formula, space group, case, theory, remark, total magnetic moment per atom [Bohr magnetons per atom], experiment
Mn2Hf2CSi2, "I4/mmm, no. 139", AFM stacking of FM (001) layers, AM05, -, 0.00, -
MnHgSSe, P3m1, -, HSEsol, not the ground state, 1.25, -
HfCrRuAl, "F-43m, no. 216", moments at tetrahedral angles, LDA, -, 0.00, -
CoCr2Se4, "C2/m, no. 12", -1.5% (001) biaxial strain, HSE06, -, 1.00, -
MnB2, "P6/mmm, no. 191", -, r2SCAN, not the ground state, 0.97, saturation moment per atom = 0.0633 μB (AlB2 type)
V2GaS4, I41/amd, +2% uniaxial strain along [110], EV93, -, 0.00, -
CsVS2O8, C2/m, -, HSE06, -, 0.17, -
InNiF6, "R-3, no. 148", AFM stacking of FM (0001) layers, HSE06, -, 0.00, -
ZnMn2SnO6, R3, spins ferromagnetic, LC-ωPBE, -, 0.80, -
V4FeIr5, "P4/mmm, no. 123", -, LDA, "doubtful: the run may have ended in a false, metastable or unconverged electronic or spin state", 0.00, -
Zr4FeN2, Cmcm, spins alternating (001) planes, PBEsol, -, 0.01, -
MnCdZn2, I4/mmm, -, r2SCAN, -, 0.00, -
L12 Fe3Pt, "Pm-3m, no. 221", +1% (111) biaxial strain, HSE06, -, 2.43, "unstrained Fe3Pt (Cu3Au type, Pm-3m): saturation moment per atom = 2.24 μB (0 K, ordered state)"
FeNi2Te4, "C2/m, no. 12", -0.5% (100) biaxial strain, PBEsol, -, 0.03, -
CoPt2Ni9, "P-3m1, no. 164", +1% (0001) biaxial strain, SOGGA11, -, 0.66, -
ZrCo2Al, Pm-3m, -, MS0, -, 0.36, ZrCo2Al (Fm-3m): saturation moment per atom = 0.152 μB (at 4.2 or 5 K)